According to PBEsol, grain boundary diffusion of Ge along the Σ5 (310)[001] symmetric tilt grain boundary in fcc Cu (remark: the same calculation in r2SCAN missed its lab check) has an E_m(Ge_Cu–V_Cu) along [001] of 0.68 eV, an E_m(Ge_Cu–V_Cu) along [1-30] of 0.87 eV, an E_m of the Ge interstitial/interstitialcy along [001] of 0.48 eV and an E_m of the Ge interstitial/interstitialcy along [1-30] of 0.89 eV.